compound & theory & remark & result \\
\hline
W$_{60}$B$_{40}$ glass (at.%) & r²SCAN & a learned potential made the glass & mass per unit volume 15.72 g/cm³; ΔE$_f$ 0.0279 eV/atom \\
Ge$_{27}$Te$_{28}$S$_{45}$ glass & r2SCAN with HSE06's shift & a learned potential made the glass; this method failed a lab check: Tauc gap, between like materials & calculated Tauc optical gap 1.33 eV \\
(SiO$_2$)$_{0.969}$(Na$_2$O)$_{0.031}$ glass & r²SCAN & a learned potential made the glass & low-frequency dielectric constant 4.17 \\
Zr$_{67}$W$_{22}$Mo$_{11}$ glass & r²SCAN & a learned potential made the glass & mass per unit volume 8.973 g/cm³; average atomic coordination 12.5; average bond length 3.102 Å; ΔE$_f$ 0.179 eV/atom \\